Calculated properties

formula & system & theory & remark & segregation energy at the preferred site with respect to the substitutional position in bulk Ru (negative = exothermic) [eV] \\
\hline
Co at the (20-21)[1-210] symmetric tilt grain boundary in hcp Ru & one solute atom per 0.72 nm² & r2SCAN meta-GGA & this method missed its lab check & -0.34 \\